* B3Pd4 in C2/c, no. 15: PBEsol average of the 5 shortest interatomic distances from the Pd site 2.270 Å